Simulation summary

With PBE+D3(BJ), we obtain for an atomically thin sheet of ordered InSe$_{0.5}$S$_{0.5}$ (two layers, turned 180°, S over Se) (remark: doubtful) a valence band maximum below the vacuum level of 5.70 eV.
Calculations on TiNbRu$_{4}$Al$_{2}$ [P4/mmm, no. 123] (1 + 1 superlattice) with SevenNet-0 (machine-learned potential) yield a C$_{44}$ of 63.47 GPa.
Calculations on Li2TaSbS6 [R3] (2 + 2 superlattice) with PET-OMat-S (machine-learned potential) yield a ΔH$_{f}$ of -0.66 eV atom⁻¹.
Calculations on LaCeCu2Sn2 [P-6m2] (2 + 2 superlattice) with GGA-PBE yield a largest local magnetic moment (spin contribution) of 0.657 μB.
With PBE+D3(BJ), we obtain for an atomically thin sheet of ordered In$_{0.5}$Ga$_{0.5}$S$_{0.5}$Se$_{0.5}$ (two layers, parallel, Se over Ga) a theoretical band gap E$_{g}$ of 1.18 eV.
Calculations on ordered Al$_{0.25}$In$_{0.25}$Ga$_{0.5}$Sb [P$\bar{4}$m2, no. 115] (1 + 1 superlattice) with B3LYP yield a theoretical band gap E$_{g}$ of 0.00 eV.
With rSCAN, we obtain for an atomically thin sheet of bismuth telluride (two layers, turned 180°, Te over Te) a valence band maximum below the vacuum level of 5.36 eV.
Calculations on GeSi$_{2}$ [I4$_{1}$/amd, no. 141] with GFN1-xTB (tight binding) yield a G$_{VRH}$ of 41.06 GPa, a Young's modulus E in the Hill approximation of 104.8 GPa, a C$_{11}$ of 139.8 GPa, a C$_{12}$ of 37.73 GPa, a C$_{13}$ of 58.42 GPa and a C$_{33}$ of 115.7 GPa.